Simulation summary

At the r2SCAN meta-GGA level, La2Ti3MnB4 in C222 (remark: doubtful: it includes the strain energy of another functional's geometry) shows an excess enthalpy over a mechanical mixture of I4/mmm LaMn2B2 and I4/mmm LaTi2B2 of 63.45 meV/atom.